Simulation summary

HgCd$_2$Zn$_3$Te$_6$ (P3m1, trigonal) by r²SCAN => cell volume per atom 31.9 Å3/atom